Calculated properties

* the gas-phase dissociation GeMe3(NEtMe) → GeMe3 + NEtMe: ωB97M-V//ωB97X-D3(BJ) (remark: not checked against measurements) BDE at 0 K 3.19 eV
* gas-phase SO2Br2 fragmenting into SO2Br and atomic bromine: CCSD(T)//ωB97X-D3(BJ) (remark: not checked against measurements) BDE at 0 K 1.80 eV
* the gas-phase dissociation Si2H4 → SiH2 + SiH2, parent molecule: disilene: B2GP-PLYP-D3(BJ)//ωB97X-D3(BJ) (remark: not checked against measurements) BDE at 0 K 2.63 eV
* the gas-phase dissociation YI3 → YI2 + I: PBE0-D3(BJ)//ωB97X-D3(BJ) (remark: not checked against measurements) BDE at 0 K 3.88 eV
* gas-phase SiCl3(NH2) fragmenting into SiCl2(NH2) and atomic chlorine: B2GP-PLYP-D3(BJ)//ωB97X-D3(BJ) (remark: not checked against measurements) BDE at 0 K 4.68 eV
* gas-phase atomization of BiF to Bi + F: ωB97M-V//ωB97X-D3(BJ) (remark: not checked against measurements) BDE at 0 K 3.96 eV
* the gas-phase dissociation MoO2Cl(NEtMe) → MoOCl(NEtMe) + O: ωB97M-V//ωB97X-D3(BJ) (remark: not checked against measurements; a ground state's spin is unsure) BDE at 0 K 6.26 eV
* the gas-phase dissociation GaMe2(tBu) → GaMe2 + tBu: ωB97M-V//ωB97X-D3(BJ) (remark: not checked against measurements) BDE at 0 K 2.72 eV
* gas-phase dissociation Sb(OMe)3 → Sb(OMe)2 + OCH3: r2SCAN-D4//ωB97X-D3(BJ) (remark: not checked against measurements) BDE at 0 K 3.03 eV
* gas-phase dissociation c-C4H3F5 → C4H2F5 (SMILES FC1[CH]C(F)(F)C1(F)F) + H, parent molecule: 1,1,2,2,3-pentafluorocyclobutane: B2GP-PLYP-D3(BJ)//ωB97X-D3(BJ) (remark: not checked against measurements) BDE at 0 K 4.32 eV
* the gas-phase dissociation AlMe(Me-amd) → Al(Me-amd) + CH3, Me-amd: N,N'-dimethylacetamidinato: CCSD(T)//ωB97X-D3(BJ) (remark: not checked against measurements) BDE at 0 K 2.00 eV
* the gas-phase dissociation CoH2Cl → CoH2 + Cl: r2SCAN-D4//ωB97X-D3(BJ) (remark: not checked against measurements; a ground state's spin is unsure; a species has a lower, rearranged form) BDE at 0 K 2.86 eV